Computed values

compound	system	method	shortest H(adsorbate)-Ru(surface) bond length [Å]	largest adsorption-induced change in C-H bond length [Å]	largest Δd(C-C) on adsorption [Å]
C2H6 adsorbed on Ru(0001)-(2×2)-O with 0.25 ML O in hcp hollows	associative (non-dissociative) adsorption at 0.99 nm⁻²	r2SCAN+rVV10	2.01	0.036	-0.005